Calculated properties

We ran r²SCAN+rVV10 on SiOTe in No. 36 and found that its net spin moment is 0.0 μB per atom.
We ran r²SCAN on LiLuAl$_{2}$ in No. 216 and found that its E$_{form}$ is -0.2 eV atom⁻¹.
When NaBiS$_{2}$ in No. 227 is calculated with r²SCAN, the max(m$_{e}$*, m$_{h}$*) over all directions is 1.80 m_e.
We ran r²SCAN on WO$_{3}$ in No. 183 and found that its E$_{form}$ is -2.3 eV atom⁻¹. Experiment gives WO3 (P21/c) a formation enthalpy of -200 kcal/mol.
When HoCuGeCl$_{6}$ in No. 146 is calculated with r²SCAN, for one domain at 0 K, the absolute c-axis piezoelectric strain coefficient d$_{33}$ is 62.9 pC/N.
We ran r²SCAN+rVV10 on CaIn$_{2}$Te$_{4}$ in No. 97 and found that its ε(0) is 24.
We ran anisotropic Eliashberg theory in r²SCAN on LaCd$_{3}$ in No. 225 and found that its Tc within anisotropic Migdal-Eliashberg theory at the r2SCAN level is 0.2 K.
When Pb$_{3}$Br$_{4}$Cl$_{10}$ in No. 12 is calculated with HSE, the calculated bandgap is 2.9 eV.